15R-SiC (space group R3m, rhombohedral), S at the C position (SC) (site 2 of 5), sublattice concentration 1/35
functional: PBEsol
ΔE_sub: 3.22 eV

Rb4Hg2O (space group C2/m, monoclinic)
functional: HSE06
remark: doubtful
mean density of states in a window of roughly ±0.2 eV centred on E_F: 0.227 states/eV per atom

TaNi9Sb2 (space group P4/mmm, tetragonal), neutral Ni vacancy (VNi) (site 1 of 4), 48-atom supercell, elemental reference states
functional: PBEsol
E_f: 2.19 eV

Mg4Au3Cu (space group R-3m, rhombohedral)
functional: MACE-MPA-0 (machine-learned potential)
heat of formation: -0.48 eV/atom

Ru2Co3 (space group P3m1, trigonal), Pd at the Co position (PdCo) (site 4 of 6), 16.7% Pd substitution
functional: PBEsol
lattice parameter a: 2.624 Å
unit cell dimension c: 20.39 Å
avg. dopant–NN distance (12 neighbors): 2.621 Å
lattice volume change on a per-atom basis: 3.600 %

SrLa2Ir6Si6 (space group Fmmm)
functional: PET-OMAD-S (machine-learned potential)
incompressibility: 143 GPa

Nb3Ir (space group Pm-3n), Ga substituting for Ir, 25% Ga
functional: rev-vdW-DF2
mean density of states in a window of roughly ±0.4 eV centred on E_F: 0.890 states/eV per atom

ScPd2Cu(100) surface (space group I4/mmm, tetragonal), 10.1 Å thick film
functional: PBEsol
mean density of states in a window of roughly ±0.2 eV centred on E_F: 0.438 states/eV per atom

CsYbS2 (space group R-3m, rhombohedral), As at the S position (AsS), sublattice concentration 1/14
functional: EV93
remark: 4f levels left out; 4f moments left out
total spin moment per cell: 0.995 μB
maximum spin magnetic moment on a single atom: 0.319 μB

Zr4Al (space group I4/m, tetragonal)
functional: r2SCAN
heat of formation: -0.19 eV/atom

La2CuZn4Ga3 (space group P-4m2, tetragonal), neutral Ga vacancy (VGa) (4-fold site), 30 atoms per supercell
functional: r2SCAN
average outward breathing displacement of the defect's nearest neighbours: -0.213 Å
largest displacement magnitude among host-lattice atoms: 0.297 Å

Rb2NaLiTe2 (space group P-4m2, tetragonal)
functional: HSE06
remark: doubtful
orientationally averaged effective hole mass (harmonic average): 0.926 m_e

MgLaCuGa (space group F-43m), neutral La-on-Mg antisite, 32-atom cell
functional: LDA
mean density of states in a window of roughly ±0.4 eV centred on E_F: 0.476 states/eV per atom

Mo3RuIrPt (space group Amm2), neutral Mo-on-Ir antisite (site 1 of 2), 36-atom cell, from the pure elements
functional: r2SCAN
E_f: 0.79 eV

Zn3Al2O6 (space group R3m, rhombohedral)
functional: HSE06
calculated largest gap near E_F: 3.503 eV
calculated gap between the highest occupied and lowest unoccupied levels: 3.503 eV

Sc2ZrNiAu2Al3, (010)-cut slab, thickness ≈ 12 Å, indexed as {10-10} in the underlying hexagonal cell, Ag substituted for the outermost Au
functional: PBEsol
work function Φ: 3.73 eV

ScNbGe(001) surface (space group I4/mmm, tetragonal), 22.2 Å thick film
functional: PBEsol
work function Φ: 2.98 eV

RhAu3Cu4 (space group C2/m, monoclinic)
functional: PBEsol
remark: doubtful: it relaxed to a cell whose proportions differ from the given one's by over 8%
average volume per atom: 13.7 Å³/atom

VH4O2Cl2 (space group C2/m, monoclinic), neutral Cl self-interstitial (Cl_{i}), 45 atoms per supercell
functional: r2SCAN
remark: not the ground state
largest displacement magnitude among host-lattice atoms: 2.129 Å

SrInClBr2 (space group P21/m), neutral Cl vacancy, 30-atom cell
functional: HLE16
total spin moment per cell: 1.001 μB

MnFe4Co (space group P3m1, trigonal)
functional: r2SCAN
stiffness matrix element C33: 633.2 GPa
stiffness matrix element C44: 163.1 GPa
isotropic Poisson ratio (VRH): 0.256
longitudinal wave speed c_L in a polycrystal: 7.726 km s⁻¹
transverse sound velocity v_t of the polycrystalline aggregate: 4.423 km s⁻¹
elastic Debye temperature θ_D: 680.0 K

SnSi5CGe5 (space group Cm), neutral Si vacancy (site 4 of 5), 36-atom cell
functional: r²SCAN+SOC
mean density of states in a window of roughly ±0.4 eV centred on E_F: 0.186 states/eV per atom

Hf5Te4 (space group I4/m, tetragonal)
functional: HSE06
calculated E_g: 0.00 eV

Hf2Mo3Si (space group P6_3/mmc, hexagonal), neutral Mo vacancy (VMo), 36 atoms per supercell
functional: r2SCAN
average outward breathing displacement of the defect's nearest neighbours: -0.066 Å
largest displacement magnitude among host-lattice atoms: 0.136 Å

YScAu2Ge2 (space group P3m1)
functional: BEEF-vdW
remark: doubtful: the average over energy may be far from the value at the Fermi level itself, and can even change the other way
mean density of states in a window of roughly ±0.4 eV centred on E_F: 0.405 states/eV per atom

Sc2GaTe(010) surface (space group Cmcm, orthorhombic), 11.0 Å thick film
functional: MS0
work function Φ: 3.75 eV

BeZn4Te5 (space group I-4, tetragonal)
functional: OFR2
remark: doubtful: it includes the strain energy of another functional's geometry
heat of formation: -0.47 eV/atom

Ag4Cu (space group C2/c), (001) surface, 6.9 Å film
functional: r²SCAN+rVV10
remark: doubtful: it includes the strain energy of another functional's geometry
specific surface energy: 1.22 J/m²

Ir3RhIn4 (space group I4/mmm, tetragonal)
functional: r2SCAN
mean density of states in a window of roughly ±0.4 eV centred on E_F: 0.452 states/eV per atom

AgNCO (space group P2_1/m, monoclinic), Ta at the Ag position (TaAg), sublattice concentration 1/8
functional: vdW-DF2
remark: doubtful: it includes the strain energy of another functional's geometry
ΔE_sub: 1.50 eV

Sr2Pt4Ga3As (space group C222, orthorhombic)
functional: HSE06
mean density of states in a window of roughly ±0.4 eV centred on E_F: 0.290 states/eV per atom

GdCuOSe(100) surface (space group P4/nmm, tetragonal), 3.9 Å thick film
functional: LDA+U+SOC
maximum spin magnetic moment on a single atom: 6.819 μB
max. abs. orbital moment on a single atom: 0.013 μB